According to scalar-relativistic r²SCAN, a free pair of neutral argon and platinum atoms (lowest electronic state found, positive when Pt carries the partial positive charge) has a dipole moment at a separation of 0.7 Å of -0.68 D, a dipole moment at a separation of 0.8 Å of -0.96 D, a dipole moment at a separation of 0.9 Å of 0.40 D, a dipole moment at a separation of 1 Å of 1.22 D, a dipole moment at a separation of 1.1 Å of 1.56 D and a dipole moment at a separation of 1.2 Å of 1.56 D. At the r²SCAN level, a Zn atom (neighbours O at 1.96, 1.97, 1.99 and 2.07 Å; H at 1.73 Å; nearest metal Zn at 2.93 Å; 1.73 Å from the defect) at interstitial H (charge 0; as H on metal; nearest metals Zn at 1.7 Å, Zn at 1.8 Å, Zn at 2.4 Å, Zn at 2.7 Å and Zn at 3.4 Å) in amorphous Ga-Zn oxide (Ga:Zn = 1:5) (remark: a learned potential made the glass; the structure isn't a minimum in HSE06; the isotropic part lacks core polarization; this form is never the stable one in HSE06) shows an isotropic HFCC of ⁶⁷Zn of -59.0 MHz, a smallest-magnitude principal value of the ⁶⁷Zn hyperfine tensor of -47.2 MHz, a principal ⁶⁷Zn HFCC (middle in magnitude) of -49.9 MHz and a zinc-67 principal hyperfine parameter A of largest magnitude of -80.0 MHz. According to rev-vdW-DF2, an ordered monolayer of the alkyne C20H38 (R-C≡CH → RCC* + ½ H2, R = octadecyl) on adsorbate-free Cu(100) surface (packing density 3.94 molecules/nm², 1 per supercell) (remark: this kind of calculation missed its lab check; such changes were mostly too negative) has a ΔWF upon coating of -1.54 eV. At the harmonic transition-state theory on rev-vdW-DF2 level, the dissociation of adsorbed TiH(NH)F into adsorbed Ti(NH)F and H on the N/Ti-terminated TiN(100) surface (remark: this method missed its lab check on barriers) shows a log10 of the forward rate coefficient in s⁻¹ at 200 °C of -1.7, a log10 of the forward rate coefficient in s⁻¹ at 300 °C of 0.9, a log10 of the forward rate coefficient in s⁻¹ at 400 °C of 2.8 and a 300 °C reverse rate constant per site at unit coverages, log10(k/s⁻¹) of 9.6. At the HSE06 on r²SCAN geometries level, an In atom (neighbours O at 2.11, 2.13, 2.16, 2.19 and 2.19 Å; nearest metal Zn at 2.93 Å; 2.36 Å from the defect) at an O vacancy (charge +1; the missing O was bonded to 2 In and 2 Zn; nearest metals In at 1.9 Å, Zn at 2.1 Å, In at 2.4 Å, Zn at 2.5 Å and Zn at 3.5 Å) in amorphous mixed oxide of indium, gallium and zinc in the atomic proportions 2:1:3 (remark: a learned potential made the glass; this form is never the stable one in HSE06) shows a s-projected atomic spin population (PAW sphere) of 0.002 electrons, a np↑ − np↓ within the atomic PAW sphere of 0.003 electrons and a spin-up minus spin-down d occupation in the atom's PAW sphere of 0.003 electrons. According to transition-state theory on HSE06-D3(BJ)//r²SCAN+rVV10, the reaction [C8H10O2Si]H* + RuO4 → [C8H10O2Si]ORuO2(OH)* at a full inhibitor layer of trimethoxy(phenyl)silane (bound by SiPh(OMe)3 + H* → SiC8H11O2* + CH4O; 2.1 per nm²) on amorphous SiO2 with 4.1 OH per nm² (1.45 nm² cell, gas at 10 Pa) (remark: not checked against measurements; its electronic state is in doubt; one patch of a glass that a learned potential made; the slab has a lower form; with estimated vibrations) has a log10(r_net / s⁻¹) per site at 150 °C, competing reactions neglected of -2.7, a log10(r_net / s⁻¹) per site at 250 °C, competing reactions neglected of -2.2 and a log10(r_net / s⁻¹) per site at 350 °C, competing reactions neglected of -1.8. According to r²SCAN, an O atom (bonded to 2 In and 2 Zn; 3.24 Å from the defect) at an O vacancy holding one H (charge +1; as H on metal; the missing O was bonded to 3 In and 1 Zn; nearest metals In at 2.1 Å, In at 2.3 Å, Zn at 2.4 Å, In at 2.7 Å and Zn at 3.1 Å) in amorphous mixed oxide of indium, gallium and zinc in the atomic proportions 4:2:3 (remark: such values missed their lab check; a learned potential made the glass) has a C_Q (e²qQ/h) of ¹⁷O of 2.38 MHz and a ηQ of 0.54. According to RPBE//r²SCAN+rVV10, the reaction N2(g) → N2* (addition to dangling bonds; one N atom bonds to each site) at two neighbouring top atoms (bare C and bare C) on 4H-polytype SiC(000-1) otherwise covered by H (cell cross-section 0.98 nm² parallel to the surface) (remark: not checked against measurements) has an adsorption energy of the reactant before it reacts (negative values mean binding) of 0.08 eV and a reaction energy from separated reactants to product of 0.36 eV. At the r²SCAN + defect scattering theory level, the point defect Cl_{i} in tetragonal Al4Ca (space group No. 139) (remark: not checked against measurements; a host atom left its site as it relaxed; may depend on the cell's size) shows a direction-averaged residual resistivity per atomic percent in the dilute limit of 38.7 μΩ cm per at.%, a specific residual resistivity along the a axis (dilute limit) of 24.5 μΩ cm per at.% and a specific residual resistivity along the c axis (dilute limit) of 67.0 μΩ cm per at.%. At the r²SCAN+rVV10 level, a c-HfO2 (100) slab in vacuum (Fm-3m, 2 cation layers) (unpassivated, symmetry enforced) (remark: not checked against measurements; keeps its phase only while its symmetry is held) shows an avg. bond length of surface O (CN = 2) of 2.09 Å and an avg. Bader charge of surface O (CN = 2) of -1.26 e. According to RPBE//rev-vdW-DF2, SiCl2N(CH3)2 on the Si-terminated PtSi(011) surface (axes b < a < c) (remark: the same calculation in rev-vdW-DF2 missed its lab check) has a formation energy relative to CH4(g), NH3(g), SiH4(g), HCl(g) and H2(g) of 0.00 eV. According to r²SCAN+rVV10 + transition-state theory with a kT/h prefactor, a Si dangling bond (backed by two Si and one O) near the interface of Al-doped HfO2/SiO2 on Si(001) (0.5 Å into the Si from interface 1, the upper (001) face of Si against SiO2, total charge 0, reaction: Si• + H2 → Si-H + H) (remark: one path at one site in one model; the same calculation in HSE06 missed its lab check) has a log10(k_forward [s⁻¹]), ZPE included, at 125 °C of 3.3 and a log10(k_forward [s⁻¹]), ZPE included, at 400 °C of 7.4. According to LC-ωPBE-D3(BJ)/SMD//B3LYP-D4, the NH3-assisted hydrolysis of the Si–Si bond in the silicon cluster model SiH(SiH3)2-SiH3 in aqueous solution (3 additional explicit water molecules, 1 M etchant, associative mechanism) (remark: this method missed its lab check) has a Gibbs free energy barrier at 25 °C (largest rise from the reactants or any preceding minimum) of 113.3 kJ mol⁻¹ and a log10(k_Eyring/s⁻¹) per bond at 25 °C with 1 mol/L etchant of -7.1. According to r²SCAN molecular dynamics, one impact of a neutral 50 eV Ar atom on Si(100)-(2×1), with one Cl on each dimer atom (incident at 55° from the normal, on a line that passes 1.76 Å from Cl 1.9 Å above the top and 0.50 Å from Cl 1.9 Å above the top, slab at 0 K, depths below the host's highest atom, negative above it) (remark: one trajectory, not a mean) has a kinetic energy (KE) of the substrate atoms at a simulation time of 162.7 fs of 11.36 eV and a kinetic energy (KE) of the substrate atoms at a simulation time of 414.7 fs of 10.04 eV. At the HSE06 on r²SCAN geometries level, an O atom (bonded to 2 In and 1 Ga; 3.82 Å from the defect) at interstitial H (charge -1; as H on metal; nearest metals In at 1.8 Å, In at 1.8 Å, Ga at 2.7 Å, Ga at 3.1 Å and In at 3.2 Å) in non-crystalline InGaZnO4 (remark: such values missed their lab check; a learned potential made the glass; usually not the lowest form at this charge) shows a C_Q (e²qQ/h) of ¹⁷O of 3.98 MHz. At the LAK on r²SCAN geometries level, an O atom (bonded to 1 In and 2 Ga; 2.67 Å from the defect) at an O vacancy holding one H (charge -1; as H on metal; the missing O was bonded to 2 Ga and 1 Zn; nearest metals In at 1.8 Å, Zn at 2.1 Å, Ga at 2.7 Å, In at 3.0 Å and Ga at 3.1 Å) in amorphous mixed oxide of indium, gallium and zinc in the atomic proportions 1:1:2 (remark: such values missed their lab check; a learned potential made the glass; it may ionize in a larger cell; metals trap two of the electrons, and in HSE06 such forms are almost never as stable as charge +1) shows a C_Q (e²qQ/h) of ¹⁷O of 5.48 MHz. According to r²SCAN, an O atom (bonded to 2 In, 1 Ga and 1 Zn; 3.18 Å from the defect) at an O vacancy (charge 0; the missing O was bonded to 2 In and 1 Ga; nearest metals In at 1.7 Å, In at 1.8 Å, Ga at 2.4 Å, In at 3.0 Å and Ga at 3.4 Å) in amorphous In-Ga-Zn oxide (In:Ga:Zn = 3:2:1) (remark: such values missed their lab check; a learned potential made the glass) has a C_Q (e²qQ/h) of ¹⁷O of 1.16 MHz and a ηQ of 0.68. At the r²SCAN+rVV10 level, polar orthorhombic (Pca21) HfO2 with Ce on 6.25% of the cation sites ((111) layer biaxially strained by +3%, one Hf30Ce2O64 quasirandom cell, no configurational averaging) shows a theoretical density of 9.925 g/cm3 and an effective phonon frequency of the polar modes of 264 cm⁻¹. At the B3LYP-D4/C-PCM level, the intermediate in the aqueous cleavage of the Si-N bond of Si(NHSiH3)2(NH2)-NH2 (a cluster model of silicon nitride) by water (3 further explicit waters, in pure water, associative path; at this point: adduct) shows a distance between the central Si and the leaving N of 2.113 Å, a Si–O bond distance (new bond) of 1.728 Å and an angle of the new bond relative to the bond to the leaving group of 179 deg. According to RPBE ΔSCF on r²SCAN+rVV10 geometries, an O atom (bonded to C and Ti; one of 4 alike) of gaseous tetramethoxotitanium (Ti(OMe)4) (in the isolated-molecule limit) has an O 1s binding energy (referenced to the vacuum level, calibrated to one measured line) of 536.77 eV and a XPS chemical shift of O 1s vs. O bonded to 2 H in H2O(g) of -3.13 eV. At the CCSD(T)//ωB97X-D3(BJ) level, the process FeH(g) + e⁻ → Fe⁺(g) + H(g) + 2e⁻ (remark: not checked against measurements; spin-contaminated; a ground state's spin is unsure) shows a thermodynamic energy threshold E_thr at 0 K of 9.65 eV. According to GGA-PBEsol, the Ti vacancy on Si-terminated C49 TiSi2(021) (non-reconstructed surface) (remark: not checked against measurements; its lowest form is Si vacancy plus Ti vacancy plus Si adatom; another, rearranged cut of this plane is lower; this ideal face wouldn't be stable in equilibrium) has an E_f^eff at 300 °C (relative to stoichiometric bulk) of 0.79 eV. At the r²SCAN + a Boltzmann size-effect model level, alpha-WC (J ⟂ [0001] within the (11-20) surface plane, single crystal, Fuchs-Sondheimer-type diffuse surfaces with p = 0) (remark: not checked against measurements; its bulk resistivity comes from a calculation that missed its lab check) shows a resistivity of a 5 nm wide square wire at 295 K of 55.8 μΩ·cm, a resistivity of a 10 nm wide square wire at 295 K of 34.9 μΩ·cm and a resistivity of a 20 nm wide square wire at 295 K of 23.8 μΩ·cm. At the r²SCAN level, the point defect Au_{Ta} in cubic TaC (space group No. 225) shows a Bader charge on Au of 0.26 e, a local magnetic moment on Au of 0.0 μ_B, an Ω_rel of 4.7 Å^3 and a minimum Au-C distance of 2.21 Å. According to DD-PBE0 on r²SCAN geometries, an excess Mo atom in a SiC:H dielectric with 42% H (charge state q = +1, electron chemical potential at midgap, average over the cells' most stable sites) (remark: not checked against measurements; the glass is a bond-switching model) has a solution energy relative to a free molybdenum atom of -2.08 eV. At the transition-state theory on ωB97M-V//PBE0-D3(BJ) level, the gas-phase reaction B(OEt)3 + NH3 → B(NH2)(OEt)2 + EtOH (remark: not checked against measurements; the barrier from the reactants' complex may be much higher) shows a log10(k′/s⁻¹), with k′ the pseudo-first-order rate constant at 100 Pa co-reactant and 200 °C of -9.3, a log10(k′/s⁻¹), with k′ the pseudo-first-order rate constant at 100 Pa co-reactant and 300 °C of -7.2 and a log10(k′/s⁻¹), with k′ the pseudo-first-order rate constant at 100 Pa co-reactant and 400 °C of -5.8. At the LAK on r²SCAN geometries level, a Ga atom (bonded to 6 O; 2.55 Å from the defect) at interstitial H (charge -1; as a hydroxyl; nearest metals Ga at 2.3 Å, Ga at 2.5 Å, Ga at 2.6 Å, Ga at 2.9 Å and Ga at 3.2 Å) in non-crystalline Ga2O3 (remark: such values missed their lab check; a learned potential made the glass; metals trap two of the electrons, and in HSE06 such forms are almost never as stable as charge +1; includes a lasting rearrangement of the glass) shows a ⁷¹Ga NMR quadrupolar coupling parameter C_Q of -9.6 MHz. At the r²SCAN level, an In atom (bonded to 6 O; 3.36 Å from the defect) at interstitial H (charge -1; as H on metal; nearest metals In at 1.8 Å, In at 2.2 Å, Ga at 2.6 Å, In at 2.8 Å and In at 3.4 Å) in amorphous mixed oxide of indium, gallium and zinc in the atomic proportions 3:1:1 (remark: such values missed their lab check, which had only other elements; a learned potential made the glass; usually not the lowest form at this charge; includes a lasting rearrangement of the glass) shows a ¹¹⁵In nuclear quadrupole coupling constant (C_Q) of 177 MHz and a ηQ of 0.48. At the harmonic transition-state theory on rev-vdW-DF2 level, the BO(a) → B(a) + O(a) dissociation step on the Rh(111) facet (remark: this method missed its lab check on barriers) shows a log10 of the forward rate coefficient in s⁻¹ at 200 °C of -12.0, a log10 of the forward rate coefficient in s⁻¹ at 300 °C of -7.9, a log10 of the forward rate coefficient in s⁻¹ at 400 °C of -5.1 and a 300 °C reverse rate constant per site at unit coverages, log10(k/s⁻¹) of 2.8. According to r²SCAN+rVV10, AlMe2Cl adsorbed on bare Ge(100), with buckled dimers (p(2×2)) (0.78 intact molecules per nm²) (remark: this method missed its lab check; at best metastable, as a reacted form is lower in r2SCAN+rVV10) has an adsorption energy with respect to 1/2 (AlMe2Cl)2(g) of -0.81 eV. At the r²SCAN+rVV10 level, Hf adatom on a free-standing 1H-MoSe2 monolayer containing a single top-layer Se vacancy (relaxed adsorption geometry, approach from above, periodic sheet of 80 atoms) shows a highest occupied molecular orbital (HOMO) energy with respect to the vacuum on the atom's side of the sheet of -5.15 eV and a LUMO level, with the atom-side vacuum level as zero of -3.79 eV. At the r²SCAN + T-matrix and Boltzmann transport level, the point defect Zn_{i} in cubic diamond (C) (net charge -1, 1 unpaired e⁻, 1E20 defects/cc, free-carrier scattering omitted) (remark: this method missed its lab check on dopants that give free carriers; leaves out scattering by the defect's spin or reorientation) shows a relative lowering of the 300 K lattice thermal conductivity of 81 % and an increase in thermal resistivity at 300 K of 1.8 m K/kW.